Simulation summary

NbRuCo4 [F-43m] | PBEsol | enthalpy of formation -0.09 eV per atom
trigonal Li$_7$Ag$_2$ [P-31m] | PBEsol+D3(BJ) (remark: doubtful: it includes the strain energy of another functional's geometry) | enthalpy of formation -0.07 eV per atom
tetragonal AuSn [P4/mmm] | PBEsol | enthalpy of formation -0.06 eV per atom [measured: AuSn (hexagonal, P63/mmc): formation enthalpy = -30.5 kJ/mol (298 K)]
CaGe2S3 [I4/mmm] | PBEsol | enthalpy of formation -0.89 eV per atom
tetragonal Cs$_2$InI$_5$ [P4/mmm] | r2SCAN+SOC | enthalpy of formation -1.37 eV per atom
monoclinic Pb$_7$S$_5$Se$_2$ [C2/m] | LDA (remark: doubtful: it includes the strain energy of another functional's geometry) | enthalpy of formation -0.55 eV per atom
tetragonal ordered CuS$_{0.8}$Te$_{0.2}$ [I-4] | PBEsol | enthalpy of formation -0.18 eV per atom
Pb7Sn2 [P-31m] | PBEsol | enthalpy of formation -0.01 eV per atom
tetragonal Fe$_2$VCSn [P4/mmm] | LAK (remark: not the ground state; doubtful: it includes the strain energy of another functional's geometry) | enthalpy of formation 0.13 eV per atom
tetragonal Ag$_{12}$In$_3$Sn [P4/mmm] | vdW-DF | enthalpy of formation 0.01 eV per atom
monoclinic MnAg$_8$Cu$_2$ [C2/m] | r2SCAN | enthalpy of formation 0.07 eV per atom
orthorhombic CsMg$_3$ZnPAs$_2$ [Pmm2] | PBEsol+D3(BJ) (remark: doubtful: it includes the strain energy of another functional's geometry) | enthalpy of formation -0.55 eV per atom
orthorhombic Sn$_6$AlGaN$_2$ [Amm2] | MS1 (remark: doubtful: it includes the strain energy of another functional's geometry) | enthalpy of formation 0.38 eV per atom
CaRuPtSi2 [I-4m2] | PBEsol | enthalpy of formation -0.91 eV per atom
MgHfBi [P4/nmm] | LAK | enthalpy of formation -0.14 eV per atom
monoclinic HfZrTaS$_6$ [Cm] | r2SCAN (remark: doubtful: it includes the strain energy of another functional's geometry) | enthalpy of formation -1.58 eV per atom
monoclinic Mg$_3$LuAl$_2$N$_3$O$_3$ [C2/m] | r2SCAN+D3(BJ) | enthalpy of formation -2.22 eV per atom
orthorhombic Ta$_5$Ga$_6$ [Cmmm] | PET-MAD-S 1.6 (machine-learned potential) | enthalpy of formation -0.17 eV per atom
orthorhombic Cs$_2$AgCl [Cmcm] | SevenNet-0 (machine-learned potential) | enthalpy of formation -1.08 eV per atom
monoclinic Bi2Ir [C2/m] | HSE06 | enthalpy of formation -0.09 eV per atom
cubic HfPdMnGa [F-43m] | optB88-vdW (remark: doubtful: it includes the strain energy of another functional's geometry) | enthalpy of formation -0.36 eV per atom
tetragonal Ru$_2$NiSn [P4/mmm] | PBEsol | enthalpy of formation 0.11 eV per atom
rhombohedral CsNa$_2$Au$_3$Sb$_2$ [R-3m] | PBEsol+D3 | enthalpy of formation -0.28 eV per atom
trigonal Cd$_2$Hg$_2$STe$_3$ [P3m1] | SevenNet-0 (machine-learned potential) | enthalpy of formation -0.32 eV per atom
Li2Ga2S3Te [C2] | PBEsol+D3(BJ) | enthalpy of formation -0.96 eV per atom
orthorhombic Co$_7$Pt [Fmm2] | LDA (remark: doubtful: it includes the strain energy of another functional's geometry) | enthalpy of formation 0.00 eV per atom
tetragonal InAlAsSb [P4/mmm] | LDA | enthalpy of formation -0.01 eV per atom
cubic PbNbO$_3$ [Pm-3m] | r2SCAN | enthalpy of formation -2.22 eV per atom
orthorhombic ordered GaSe$_{0.25}$S$_{0.75}$ [Cmmm] | optPBE-vdW (remark: doubtful: it includes the strain energy of another functional's geometry) | enthalpy of formation -0.46 eV per atom
monoclinic La$_3$Al$_4$Ge$_2$ [C2/m] | HSE06 | enthalpy of formation -0.75 eV per atom
tetragonal Nb$_4$C$_5$ [I4/m] | PBEsol | enthalpy of formation -0.07 eV per atom
orthorhombic Hf$_3$V$_5$Zn$_2$ [Amm2] | PBEsol | enthalpy of formation 0.08 eV per atom